Within LDA, the (100) surface of SnSiO4 in P-421m (8.9 Å film) is found to have an ionization energy of 7.9 eV.